DFT results

At the r2SCAN ΔSCF on r2SCAN+rVV10 geometries level, a surface Al atom (bonded to 3 N, and to F of the adsorbate; 4.4 Å below the adsorbate-free surface's top heavy atom) beside reacted CF2 (split into C (on Al and N) and 2 × F (on Al)) on AlN(0001) with 75% F coverage relative to the top-layer Al sites (surface coverage 1.00 nm⁻²) (remark: its lab check passed, but had no case like this; the slab has an unscreened polarization field; the slab's own field lowers the top's lines by roughly 0.55 eV against the substrate's; other products may be lower) shows a ΔBE(Al 2p3/2) vs. the substrate peak of 0.72 eV and an Al 2p3/2 core-level shift excluding final-state screening, relative to the same line of the substrate of 0.53 eV.

According to r2SCAN, a substitutional arsenic impurity adjacent to interstitial carbon (As_{C}–C_{i}) in diamond (C) (charge +2, C1 but nearly Cs symmetry, local vibrational mode: the 2nd highest of 3 found about its light atoms) has a harmonic isotopic shift Δν relative to ¹²C on ¹³C labeling of the defect's C atom of -29.5 1/cm and a harmonic isotope shift ν(¹³C) − ν(¹²C) for one C neighbor 1.35 Å from the defect's C of -18.2 1/cm.

According to r2SCAN+rVV10, the reaction F(g) → F(surface) on bare Rh(100) following fluorine adsorption, 13.9 × 10¹⁴ cm⁻² F added (1.15 nm² surface cell) (remark: this method missed its lab check; its electronic state is in doubt) has a mean energy change of the reaction on going from zero to this coverage of -3.65 eV.

At the rev-vdW-DF2 on r2SCAN+rVV10 geometries level, the reaction Ti-O + NH3 → Ti-NH2 + H-O of one molecule with one Ti-O bond in vitreous TiSi2O6 (at one 2.18 Å bond selected for low product energy, attacked Ti coordinated by 6 O, leaving O by 3 Ti, Ti–O–Ti angles of 92° and 98° to the breaking bond) (remark: barely checked against measurements; a learned potential made the glass; other bonds change too; probably about 0.2 eV too low, to judge by coupled cluster on molecules; the search is unsure in glasses with a metal; includes the molecule's move from another atom, where it may react more easily) shows a barrier to reaction from the molecule's energetically most favourable state beside the bond of 1.13 eV.

At the r2SCAN + one-dimensional multiphonon theory with HSE06 coupling level, magnesium replacing silicon adjacent to interstitial carbon (Mg_{Si}–C_{i}) in 4H-SiC (P63mc) (k configuration on the Si sublattice, M(q = 0) = 0 μ_B, M(q = -1) = 1 μ_B) (remark: other routes probably dominate; such values missed their lab check badly, and real capture can be far faster) shows a hole capture cross section by direct multiphonon emission at 300 K for the defect in charge state -1 of 3.6e-19 cm².

At the HSE06 on r2SCAN geometries level, a Zn atom (bonded to 5 O; 3.41 Å from the defect) at an O vacancy (charge +2; the missing O was bonded to 1 In, 1 Ga and 2 Zn; nearest metals Zn at 2.1 Å, Zn at 2.3 Å, In at 2.4 Å, Ga at 2.4 Å and Zn at 3.3 Å) in amorphous In-Ga-Zn-O (In:Ga:Zn = 2:1:3) (remark: such values missed their lab check; a learned potential made the glass) shows an electric quadrupole interaction constant C_Q(⁶⁷Zn) of 26.0 MHz.

According to ωB97M-V//ωB97X-D3(BJ), the gas-phase dissociative ionization e⁻ + PtCl2(tmeda) → PtCl2⁺ + tmeda + 2 e⁻ (tmeda: tetramethylethylenediamine) (remark: not checked against measurements) has an E_th (thermochemical, 0 K) of 13.98 eV.

According to PBE0-D3(BJ)/SMD//B3LYP-D4 with no outer waters, the aqueous conversion of [Pb(H3SiO4)(OH)(H2O)2] (seesaw, singlet, ligand bound by 1 O, protonated at O ×3) to [Pb(H3SiO4)(OH)(H2O)] (trigonal pyramidal, singlet, ligand bound by 1 O, protonated at O ×3) (balanced by liquid water; ligand, in any protonation state: silicate) (remark: not checked against measurements) has a ΔG°(25 °C) of -6.5 kJ mol⁻¹.

At the HSE06 ΔSCF on r2SCAN+rVV10 geometries level, a surface Ge atom (bonded to 3 Ge, and to Cl of the adsorbate; 1.7 Å below the adsorbate-free surface's top heavy atom) beside reacted Cl2 (split into Cl (on Ge) and Cl (with no bond to the surface)) on OH/H-terminated Ge(100)-(2×1) (one of each per dimer, all OH on the same side of the dimer row) (surface coverage 0.78 nm⁻²) (remark: a 3p hole stands in for the 3d one; other products may be lower) shows a Ge 3d5/2 binding energy (referenced to the vacuum level of the adsorbate-free surface, calibrated to one measured line) of 34.49 eV and a ΔBE(Ge 3d5/2) vs. the substrate peak of 0.54 eV.

According to r2SCAN ΔSCF, a Ga atom (with a share of the trapped electrons; neighbours O at 1.86, 1.88 and 1.98 Å; nearest metal Ga at 2.38 Å; 1.7 Å from the defect) at an O vacancy with one H 3.9 Å away (charge -1; as H on metal; the missing O was bonded to 2 Ga and 2 Zn; the metals nearest to the vacant site are Ga at 1.4 Å, Ga at 1.7 Å, Ga at 2.1 Å, Ga at 3.0 Å and Ga at 3.6 Å) in amorphous GaZnO_x (Ga/Zn = 5/1) (remark: not checked against measurements; a learned potential made the glass; metals trap two of the electrons; without the cell's charged background, about 0.2 eV higher per unit of positive charge) has an E_B(Ga 2p) − ⟨E_B(Ga 2p, defect-free film)⟩ of -0.50 eV.

At the r2SCAN level, an O atom (bonded to 1 In and 3 Zn; 3.04 Å from the defect) at an O vacancy (charge +2; the missing O was bonded to 2 In and 2 Zn; nearest metals Zn at 2.1 Å, Zn at 2.2 Å, In at 2.3 Å, In at 2.8 Å and In at 3.3 Å) in amorphous InZnO_x (In/Zn = 1/1) (remark: not checked against measurements; a learned potential made the glass; without the cell's charged background, about 0.2 eV higher per unit of positive charge; with the core hole its sign may differ) shows an O 1s BE shift (initial state only) vs. mean O BE of the defect-free film of 0.40 eV and an initial-state ΔBE(O 1s) vs. the same atom without the defect of 0.14 eV.

At the r2SCAN level, an In atom (bonded to 5 O; 3.57 Å from the defect) at two interstitial H from a split H2 (charge 0; as one H on metal and a hydroxyl; the metals nearest to either H are In at 1.7 Å, In at 2.7 Å, In at 2.8 Å, In at 2.9 Å and In at 3.2 Å) in amorphous-phase In2O3 (remark: such values missed their lab check, which had only other elements; a learned potential made the glass; includes a lasting rearrangement of the glass) shows a ¹¹⁵In C_Q of 198 MHz and a η_Q of 0.64.

At the PBEsol level, anti-site disordering in orthorhombic TiSi (Pnma) (degree of long-range order 0.90 on a scale from 0 (random) to 1 (ordered), ferromagnetic initial guess) (remark: relaxed without spin) shows an average magnitude of the atomic magnetic moments of 0.00 Bohr magnetons and a max. abs. site magnetic moment of 0.02 Bohr magnetons.

According to r2SCAN, pristine CsCl-type IrAl crystal (mode I loading normal to (112) at 0 K, fixed cross-section, no shear, slip suppressed by the minimum cell size, tension positive) has an axial stress at an applied strain of 30% of 35.0 GPa, an axial stress at an applied strain of 33% of 34.6 GPa and an axial stress at an applied strain of 36% of 34.2 GPa.

At the r2SCAN+rVV10//rev-vdW-DF2 level, the surface reaction Co(CH2CHCH2)(CO)3* → Co(CH2CHCH)(CO)3* + H* on CoSi (100), Co/Si-terminated, carrying 15.4 H per nm² beforehand (surface cell area 1.56 nm²) (remark: the same calculation in rev-vdW-DF2 missed its lab check on clean surfaces' barriers; an adsorbed state may be short-lived; the slab's lower magnetic state isn't used) shows an activation energy from the adsorbed reactant of 0.69 eV.

According to PBEsol, substitutional Mg–V_Ni pair diffusion along the Σ3 (111)[1-10] symmetric tilt grain boundary in CsCl-type NiAl (remark: not checked against measurements) has an energy of the defect at the boundary minus that of the same defect in bulk NiAl of -0.83 eV.